Calculated properties

PtTi₆ZrSi₈ (space group Pm, #6) (pressure: 2.5 GPa) was studied in r2SCAN, where its density of states within about 0.4 eV of the Fermi energy equals 0.472 states/eV per atom.